DFT results

Q: What does r2SCAN+rVV10 give for a (001) slab of RuScBa3AsO4 (space group P4/nmm, no. 129)?
A: The surface energy is 0.2 J/m2.